Simulation summary

harmonic transition-state theory on RPBE//rev-vdW-DF2 predicts that the reaction Ru(C2H5)Cp(CO)2* → RuCp(CO)2* + C2H5* on Ru(0001) precovered with 7.5 H per nm² (1.59 nm² cell) (remark: may be too fast, as any rise to the separated fragments isn't counted) has a 200 °C forward rate constant, log10(k/s⁻¹) of 5.9, a 300 °C forward rate constant, log10(k/s⁻¹) of 7.1, a 400 °C forward rate constant, log10(k/s⁻¹) of 8.0 and a log₁₀ of the reaction probability per gas-surface collision at 300 °C, without blocking by the layer of -12.3.
harmonic transition-state theory on r2SCAN+rVV10//rev-vdW-DF2 predicts that *MoO₂Cl₂ → *MoOCl₂ + *O on Mo(110) predosed with silicon to 10.7 atoms nm⁻² (1.12 nm² cell) (remark: the same calculation in rev-vdW-DF2 missed its lab check on clean surfaces' barriers; an adsorbed state may be short-lived; the barrier may be too high, as the path starts above the reactants' lowest state; the saddle has no imaginary mode on a rigid slab; the surface itself rearranges; may be too fast, as any rise to the separated fragments isn't counted) has a 200 °C forward rate constant, log10(k/s⁻¹) of 3.2, a 300 °C forward rate constant, log10(k/s⁻¹) of 4.8 and a 400 °C forward rate constant, log10(k/s⁻¹) of 6.0.